DFT results

Task: estimate the HSE06 result for Ru on Ti's site in rutile TiO2 (P42/mnm) (net spin 1 μB at charge -1 and 0 μB at charge -2) (remark: depends on the cell's size; such barriers missed their lab check, and real ones can be far lower).
Answer: classical barrier for electron capture at charge state -1 (configuration-coordinate diagram) 0.01 eV and Marcus-theory energy barrier to electron capture, initial charge -1 0.01 eV

Q: What does DD-r2SCAN give for Fe replacing Ga neighboring a H interstitial in GaN (net spin 5 μB at charge +1 and 4 μB at charge 0, in a metastable form at charge +1) (remark: the carrier changes its orbital on the way; one vibration describes it poorly; from an extrapolated curve; such barriers missed their lab check, and real ones can be far lower)?
A: The classical barrier for electron capture at charge state +1 (configuration-coordinate diagram) is 0.29 eV.

Q: What does DD-r2SCAN give for S replacing O neighboring Sn replacing Si in α-quartz SiO$_2$ (net spin 1 μB at charge +1 and 0 μB at charge 0) (remark: such barriers missed their lab check, and real ones can be far lower)?
A: The classical hole trapping barrier from configuration-coordinate potential energy curves, defect charge 0 before capture is 0.94 eV and the Marcus activation energy for hole capture by the defect in charge state 0 is 0.59 eV.

Q: What does DD-r2SCAN give for Si replacing Hf in ordered Hf$_{0.5}$Zr$_{0.5}$O$_2$ (Pc) (net spin 1 μB at charge +1 and 0 μB at charge 0) (remark: it has rearranged away from the named sites; such barriers missed their lab check, and real ones can be far lower)?
A: The classical barrier for electron capture at charge state +1 (configuration-coordinate diagram) is 1.92 eV.

Task: estimate the r2SCAN result for Si replacing Hf neighboring W replacing Hf in monoclinic HfO$_2$ (P2$_1$/c) (net spin 0 μB at charge +2 and 1 μB at charge +1) (remark: the host also self-traps holes; such barriers missed their lab check, and real ones can be far lower).
Answer: classical hole trapping barrier from configuration-coordinate potential energy curves, defect charge +1 before capture 0.97 eV and Marcus activation energy for hole capture by the defect in charge state +1 0.88 eV